ZnAg2SiS4 in Pc, no. 7, Zn-on-Ag antisite (ZnAg), site 2a at 0.23 0.32 0.75 | r2SCAN with HSE06 band edges | unpaired-spin count for q = +1: 0.00 | unpaired-spin count for q = 0: 1 | unpaired-spin count for q = -1: 0.00